DFT results

titanium nitride(331) surface in Fm-3m, bulk-terminated steps on Ti-terminated (111) terraces, second most stable edge termination in PBEsol at chemical potentials midway between the elemental limits, lowest-coordinated atom Ti (CN = 2), N deficit of 0.33 per step period versus bulk plus terraces; r²SCAN+rVV10 on rescaled PBEsol geometries (remark: not checked against measurements; run without spin, though a magnetic state lies lower); surface energy (chemical potentials midway between the pure elements' limits): 4.74 J/m^2
α-cristobalite SiO2(101) with 4.9 single silanols per nm², reaction O-SiH2I* + H2O2 → O-SiHI(OH)* + H2O (oxidant's insertion; following O-H* + SiH2I2 → O-SiH2I* + HI; the grafted Si is bonded to one O of the surface), 1.63 nm² cell; transition-state theory on HSE06-D3(BJ)//r²SCAN+rVV10 (remark: not checked against measurements; a lower path may exist; other bonds change too); log10 of the reaction rate per free site (s⁻¹) from the gas phase at 1 Torr and 100 °C: -3.7; log10 of the reaction rate per free site (s⁻¹) from the gas phase at 1 Torr and 200 °C: -2.8; log10 of the reaction rate per free site (s⁻¹) from the gas phase at 1 Torr and 300 °C: -2.1; log10 of the reaction rate per free site (s⁻¹) from the gas phase at 1 Torr and 400 °C: -1.6; log10(k/s⁻¹) from the adsorbed state at 100 °C: -0.8; log10(k/s⁻¹) from the adsorbed state at 200 °C: 1.9
a free-standing (100) film of 6 cation layers cut from antipolar orthorhombic (Pbca) HfO2, indexed on a 10.0 × 5.2 × 5.0 Å cell, with 2 × (O replaced by 2 F) on each face per 26 Å² cell; LDA on r²SCAN+rVV10 geometries (remark: not checked against measurements; the bare film is only metastable); E(products) − E(reactants) per O replaced by 2 F when the clean slab reacts with HF and liberates H2O: -2.617 eV
a-In–Ga–Zn–O with cation ratio In:Ga:Zn = 1:1:2, O atom (bonded to 1 In, 1 Ga and 2 Zn; 3.20 Å from the defect) at an O vacancy (charge 0; the missing O was bonded to 2 In and 2 Zn; nearest metals Zn at 1.6 Å, In at 1.9 Å, In at 2.4 Å, Zn at 2.6 Å and Ga at 3.3 Å); HSE06 on r²SCAN geometries (remark: such values missed their lab check; a learned potential made the glass); ¹⁷O QCC (C_Q): 4.08 MHz
amorphous Ga2O3, Ga atom (bonded to 4 O; 3.27 Å from the defect) at an O vacancy holding one H (charge -1; as H on metal; the missing O was bonded to 3 Ga; nearest metals Ga at 1.6 Å, Ga at 1.9 Å, Ga at 2.1 Å, Ga at 3.2 Å and Ga at 3.4 Å); r2SCAN (remark: such values missed their lab check; a learned potential made the glass; metals trap two of the electrons); ⁷¹Ga quadrupolar coupling constant C_Q: 9.4 MHz; quadrupole asymmetry parameter η: 0.31
copper in Fm-3m, cleavage fracture on a (100) plane decorated with Mn_Cu substitutional defects, 3.92 Mn atoms/nm² (1 per 4 primitive surface cells), charge-neutral supercell, cleaved between atomic layers 1.79 Å apart; r2SCAN; decohesion stress at 0.25 Å opening without atomic relaxation: 17.2 GPa; decohesion stress at 0.45 Å opening without atomic relaxation: 22.2 GPa; decohesion stress at 0.58 Å opening without atomic relaxation: 23.0 GPa; decohesion stress at 0.65 Å opening without atomic relaxation: 22.8 GPa; decohesion stress at 0.9 Å opening without atomic relaxation: 20.4 GPa; decohesion stress at 1.4 Å opening without atomic relaxation: 12.7 GPa
non-crystalline In-Ga oxide of metal composition In:Ga = 2:1, O atom (of a hydroxyl; neighbours In at 2.19 Å (which has 6 O), In at 2.34 Å (6 O), In at 2.49 Å (6 O); H at 0.979 Å; 0.98 Å from the defect) at interstitial H (charge +1; as a hydroxyl; nearest metals In at 2.5 Å, In at 2.7 Å, In at 2.7 Å, In at 2.8 Å and In at 2.9 Å); r²SCAN with a full core hole (remark: such values missed their lab check; a learned potential made the glass); O K-edge XANES onset shift (same atom, with defect minus without): 2.23 eV; O K-edge XAS spectral centroid relative to that of the same atom in the absence of the defect: 1.04 eV
non-crystalline Ga-Zn oxide of metal composition Ga:Zn = 1:2, O atom (bonded to 1 Ga and 3 Zn; 3.38 Å from the defect) at an O vacancy (charge +2; the missing O was bonded to 4 Zn; nearest metals Zn at 1.9 Å, Zn at 2.1 Å, Zn at 2.4 Å, Zn at 3.0 Å and Zn at 3.3 Å); r2SCAN (remark: such values missed their lab check; a learned potential made the glass); ¹⁷O QCC (C_Q): -1.46 MHz; quadrupole asymmetry parameter η: 0.88
Ta substituting for Si at the (113) twin boundary in C54 TiSi2, 1.4 solute atoms per nm², with a the shortest axis and c the longest; r2SCAN (remark: not checked against measurements); E_seg at the most stable site vs. the same site type in bulk TiSi2 (negative if bound): -2.02 eV
IrAl in Pm-3m, randomly placed W atoms on Ir sites, 2.8 per 100 lattice sites, or 6% of the Ir sites, atoms at rest, averaged over directions; LDA + Kubo-Greenwood on PBEsol geometries (remark: the extrapolation to zero broadening is over 20% unsure; spin-orbit coupling, which is left out, would probably raise it); residual resistivity ρ0: 41.6 uOhm cm; concentration-normalised residual resistivity of the defects: 15 μΩ cm per % of sites
non-crystalline Ga-Zn oxide of metal composition Ga:Zn = 1:5, Zn atom (bonded to 5 O; 3.45 Å from the defect) at an O vacancy holding one H (charge +1; as H on metal; the missing O was bonded to 1 Ga and 3 Zn; nearest metals Ga at 1.7 Å, Zn at 2.0 Å, Zn at 2.3 Å, Zn at 2.4 Å and Zn at 3.4 Å); LAK on r²SCAN geometries (remark: such values missed their lab check; a learned potential made the glass); ⁶⁷Zn quadrupolar coupling constant C_Q: -11.6 MHz
Mg at an Zr site in a-ZrB2, site average; PBEsol on r²SCAN geometries (remark: not checked against measurements; a learned potential made the glass; sites were chosen for an easy hop of the host's atom); vacancy binding energy, Eb, with a neighbouring Zr vacancy (positive if attractive): 0.18 eV; migration energy for exchange with a neighbouring Zr vacancy: 0.47 eV; Q − Q_self for the vacancy hop, with Zr as the self-diffusing atom (barrier difference less binding): -1.11 eV